Computed values

Within optB88-vdW//rev-vdW-DF2, breakdown of Ru(CH2CHCHCH2)(CO)3 already adsorbed on ruthenium (0001) into Ru(CH2CHCHCH2)(CO)2* and CO* (remark: the same calculation in rev-vdW-DF2 missed its lab check) is found to have an activation barrier from the adsorbed reactant of 0.70 eV and an energy of the transition state relative to the gas-phase reactant of -3.30 eV.